crystal; method; remark; ρ₀λ product (constant mean free path approximation) [×10⁻¹⁶ Ω m²]
fcc gold; LAK; not checked against measurements; 8.51